Computed values

*WOF₄ → *WF₄ + *O on t-WSi₂(112) (tetragonal phase, Si-terminated) / optB88-vdW//rev-vdW-DF2 (remark: the same calculation in rev-vdW-DF2 missed its lab check; a lower path, on which other bonds change too, may exist; only an estimate, as no saddle converged) / transition-state energy relative to the adsorbed reactant: 1.37 eV / Ea,app (from the gas-phase reactant): 0.68 eV
elementary step Ru(CH₃C(CH₂)C(CH₂)CH₂)(ads) → Ru(ads) + CH₃C(CH₂)C(CH₂)CH₂(ads) on the Ru(101̄5) surface / r2SCAN+rVV10//rev-vdW-DF2 (remark: the same calculation in rev-vdW-DF2 missed its lab check; the saddle has no imaginary mode on a rigid slab; the barrier may be far too high, as the path may not begin at the reactant's lowest pose) / transition-state energy relative to the adsorbed reactant: 0.82 eV
bond-breaking step that turns adsorbed HN(CH₃)₂ into adsorbed N(CH₃)₂ plus hydrogen adatom on Hf/N-terminated HfN(100) / RPBE//rev-vdW-DF2 (remark: the program warned about an electronic state) / transition-state energy relative to the adsorbed reactant: 1.03 eV / Ea,app (from the gas-phase reactant): 0.67 eV
*SiH₃CH₃ → *SiH₂CH₃ + *H on CoSi₂(111) (Si-terminated) / r2SCAN+rVV10//rev-vdW-DF2 (remark: the same calculation in rev-vdW-DF2 missed its lab check) / transition-state energy relative to the adsorbed reactant: 0.24 eV / Ea,app (from the gas-phase reactant): -0.04 eV
decomposition of adsorbed SiHOH to adsorbed SiOH and adsorbed H on the silicon-terminated (101̄1) face of hexagonal MoSi₂ / optB88-vdW//rev-vdW-DF2 (remark: the same calculation in rev-vdW-DF2 missed its lab check; the saddle has no imaginary mode on a rigid slab) / transition-state energy relative to the adsorbed reactant: 0.29 eV
the reaction CH3NH2* → CH2NH2* + H* on Si/Ti-terminated C54-TiSi2(131) (axes a < b < c) / rev-vdW-DF2 (remark: this method missed its lab check) / transition-state energy relative to the adsorbed reactant: 0.96 eV / Ea,app (from the gas-phase reactant): -0.67 eV
the reaction cyclo[CH2CH2CH2CHCH]* → cyclo[CH2CH2CHCHCH]* + H* on Ni-terminated δ-Ni2Si(100) (axes b < a < c) / RPBE//rev-vdW-DF2 / transition-state energy relative to the adsorbed reactant: 1.01 eV / Ea,app (from the gas-phase reactant): 0.48 eV
the reaction SiH3N(CH3)2* → SiH2N(CH3)2* + H* on Ni/Si-terminated NiSi(111) precovered with 2.6 Si per nm², 1.16 nm² cell / RPBE//rev-vdW-DF2 (remark: the saddle is mainly another motion than the bond's breaking; the reactant is unbound in this method, so this means little) / transition-state energy relative to the adsorbed reactant: 0.53 eV
bond-breaking step that turns adsorbed AlHF into adsorbed AlF plus hydrogen adatom on Al/Ni-terminated NiAl(110) / rev-vdW-DF2 (remark: this method missed its lab check) / transition-state energy relative to the adsorbed reactant: 0.05 eV
breakdown of Ti(NH₃)I already adsorbed on N/Ti-terminated TiN(100) into TiI* and NH₃* / optB88-vdW//rev-vdW-DF2 (remark: the same calculation in rev-vdW-DF2 missed its lab check) / transition-state energy relative to the adsorbed reactant: 0.53 eV
the reaction SiH3OC(CH3)(CHC(CH3)(O))* → SiH2OC(CH3)(CHC(CH3)(O))* + H* on Rh(211) / RPBE//rev-vdW-DF2 (remark: a lower, chelated state may have been missed; it probably has a faster way to split; the saddle is mainly another motion than the bond's breaking) / transition-state energy relative to the adsorbed reactant: 0.19 eV
decomposition of adsorbed W(C₂H₄)Cl₄ to adsorbed WCl₄ and adsorbed C₂H₄ on the W(110) surface / optB88-vdW//rev-vdW-DF2 (remark: the same calculation in rev-vdW-DF2 missed its lab check) / transition-state energy relative to the adsorbed reactant: 0.58 eV
the reaction Ru(cyclo[CCHCHCHCH])(Cp)* → Ru(Cp)* + cyclo[CCHCHCHCH]* on Ru/Si-terminated CsCl-type RuSi(110) / RPBE//rev-vdW-DF2 (remark: the saddle has no imaginary mode on a rigid slab; the barrier may be too low, as DFT didn't follow the whole path) / transition-state energy relative to the adsorbed reactant: 0.97 eV
the reaction N2O* → NO* + N* on Ir(111) / optB88-vdW//rev-vdW-DF2 (remark: the same calculation in rev-vdW-DF2 missed its lab check) / transition-state energy relative to the adsorbed reactant: 0.37 eV / Ea,app (from the gas-phase reactant): -0.22 eV
MoO₂Cl₂* → MoO₂Cl* + Cl* on Mo(110) already carrying 10.7 × 10¹⁴ NH/cm², surface cell area 1.12 nm² / rev-vdW-DF2 (remark: this method missed its lab check on clean surfaces' barriers; the layer rearranges into a higher form than its reference, and a lower one may exist; only an estimate, as no saddle converged) / transition-state energy relative to the adsorbed reactant: 0.85 eV / Ea,app (from the gas-phase reactant): -1.88 eV / change in transition-state energy from the clean surface, with both energies relative to the gas: 2.61 eV
breakdown of CH₃NH already adsorbed on Si/Ti-terminated Ti₅Si₃(0001) into CH₃* and NH* / RPBE//rev-vdW-DF2 (remark: its magnetic state may differ from rev-vdW-DF2's; the program warned about an electronic state) / transition-state energy relative to the adsorbed reactant: 0.85 eV